formula & space group & observed & method & remark & result \\
\hline
Sr2MgAg4Ge3 & P-4m2 & - & r2SCAN meta-GGA & metallic, and in good metals electrons carry most of the heat & Pugh ratio (K/G) 2.46; compressional wave velocity 3.87 km/s; transverse wave speed c$_{T}$ 1.99 km/s; average elastic wave velocity v$_{m}$ 2.23 km/s; Debye characteristic temperature 236 K; minimum phonon thermal conductivity 0.55 W/m-K \\
triclinic Na$_{2}$AgHgF$_{8}$ & P-1 & - & r2SCAN meta-GGA & - & magnetic moment at the Hg site 0.33 μB \\
trigonal Cs$_{3}$SrPb$_{2}$Cl$_{9}$ & P-3m1 & - & r2SCAN+rVV10 & - & ab-plane effective electron mass 0.54 m_0; m$_{e}$* along c 1.2 m_0 \\
Hf2Pt2Cu2InAl & P-4m2 & - & r2SCAN meta-GGA & - & absorption cross section per unit volume of a small sphere in water from 400 to 700 nm 14 μm²/μm³; absorption cross section per unit volume of a small sphere in water from 700 to 1350 nm 3.3 μm²/μm³ \\
PtCuAg & I4mm & - & r2SCAN meta-GGA & - & Cu-site V$_{zz}$ -0.13 ×10²¹ V/m²; quadrupole asymmetry parameter for copper 0.00; Cu NQCC (absolute value) 0.679 MHz; highest NQR transition frequency for Cu 0.339 MHz; Ag-site V$_{zz}$ -1.48 ×10²¹ V/m²; quadrupole asymmetry parameter for silver 0.00 \\
Zr2Co3Si & P63/mmc & - & r2SCAN meta-GGA & - & absorption cross section per unit volume of a small sphere in water from 400 to 700 nm 12 μm²/μm³; absorption cross section per unit volume of a small sphere in water from 700 to 1350 nm 3.5 μm²/μm³ \\
monoclinic Tl$_{2}$HBr$_{3}$ & C2/c & - & r2SCAN+rVV10 shifted to the HSE06 gap & - & refractive index along the b axis at 589 nm 2.20; real part of the refractive index at 589 nm with the electric field 14° off the a axis 2.21; refractive index at 40° from [001] at a wavelength of 589 nm 2.42 \\
tetragonal Ag$_{2}$ZnAl$_{3}$ & P4/mmm & - & r2SCAN meta-GGA & - & silver 4d density of states at the Fermi energy per eV per silver atom 0.063; zinc 3d density of states at the Fermi energy per eV per zinc atom 0.016; aluminum 3p density of states at the Fermi energy per eV per aluminum atom 0.28 \\
rhombohedral KCN & R3m & KCN (cubic, Fm-3m): refractive index 1.41 (at 589 nm) & r2SCAN shifted to the HSE06 gap & - & long-wavelength limit of the optical refractive index n$_{∞}$ 1.55; high-frequency dielectric constant 2.39; refractive index at a wavelength of 589 nm 1.56; birefringence in the long-wavelength limit 0.190; birefringence Δn at 589 nm 0.200; reciprocal dispersive power 53 \\
Ta3Al2Si4 & C2 & - & r2SCAN meta-GGA & - & Al-site V$_{zz}$ -2.12 ×10²¹ V/m²; quadrupole asymmetry parameter for aluminum 0.03; Al NQCC (absolute value) 7.52 MHz; highest NQR transition frequency for Al 2.26 MHz \\
trigonal Cs$_{3}$CaSn$_{2}$F$_{9}$ & P-3m1 & - & r2SCAN meta-GGA & - & mean atomic volume 20.3 Å³ per atom \\
trigonal Ba$_{2}$FeNbO$_{6}$ & P-3m1 & - & HSE06 hybrid DFT & - & computed direct gap E$_{g}$^dir 3.07 eV \\
tetragonal Sr$_{2}$Pt$_{4}$AgZn$_{3}$ & P-4m2 & - & r2SCAN meta-GGA & - & shortest Pt–Zn bond length 2.48 Å; shortest Pt–Ag bond length 2.68 Å; shortest Sr–Pt bond length 3.21 Å \\
monoclinic Sr$_{3}$Al$_{4}$Si$_{2}$ & C2/m & - & r2SCAN meta-GGA & - & mean Bader charge on strontium atoms 1.35 e; mean Bader charge on silicon atoms -2.41 e \\
rhombohedral Sr$_{3}$CaY$_{3}$Se$_{8}$ & R-3m & - & r2SCAN+rVV10 & - & optical dielectric constant (real part, 633 nm) 4.7; ε″(633 nm) 0.16 \\
hexagonal Ho$_{2}$In & P6$_{3}$/mmc & - & r2SCAN meta-GGA & - & interband contribution to ε$_{2}$ at 0.5 eV 24; interband contribution to ε$_{2}$ at 0.75 eV 21; interband contribution to ε$_{2}$ at 1 eV 26; interband contribution to ε$_{2}$ at 1.25 eV 31; interband contribution to ε$_{2}$ at 1.5 eV 27; interband contribution to ε$_{2}$ at 2 eV 15 \\
SrPd2GeAs & I4mm & - & r2SCAN meta-GGA & - & shortest Pd–Ge bond length 2.52 Å; shortest Ge–As bond length 2.56 Å; shortest Sr–As bond length 3.34 Å \\
monoclinic Cs$_{3}$NaAg$_{2}$Bi$_{2}$ & Pm & - & r2SCAN shifted to the HSE06 gap with spin–orbit coupling & - & computed onset–gap separation (E$_{onset}$ − E$_{gap}$) 0.35 eV; direct absorption onset at α = 10 μm⁻¹ 1.68 eV; direct contribution to the absorption coefficient at 589 nm 33 per μm; ideal solar cell efficiency for a 0.5 μm thick absorber with direct absorption only 22.0 % \\
orthorhombic MgRhSn$_{2}$ & Cmcm & - & r2SCAN meta-GGA & - & C$_{44}$ 36.9 GPa; C$_{55}$ 72.9 GPa; C$_{66}$ 30.4 GPa \\
monoclinic B$_{8}$O & P2$_{1}$/m & - & r2SCAN meta-GGA & - & electron occupation of the 2p subshell per boron atom 2.1; barycentre of the filled part of the B 2p band referenced to the valence band edge E$_{v}$ -4.34 eV; electron occupation of the 2p subshell per oxygen atom 4.7; barycentre of the filled part of the O 2p band referenced to the valence band edge E$_{v}$ -7.08 eV \\
cubic Rb$_{2}$CuAsCl$_{6}$ & Fm-3m & - & r2SCAN+rVV10 & - & E$_{hull}$ 18 meV per atom; cohesive energy per atom 3.11 eV per atom; mass density 3.53 g/cc \\
GaNb3(PO4)6 & R3 & - & r2SCAN meta-GGA & - & K$_{0}$ 68 GPa \\
trigonal Ba$_{3}$Tb$_{2}$IrO$_{9}$ & P-3m1 & - & r2SCAN meta-GGA & - & Ir spin moment magnitude (with SOC, without 4f moments) 1.11 μB \\
NiAu2(NH3)2(CN)4 & C2/c & - & r2SCAN+rVV10 & - & m$_{e}$* along c 0.20 m_0; electron effective mass along b 0.89 m_0; electron effective mass perpendicular to the bc plane 27 m_0 \\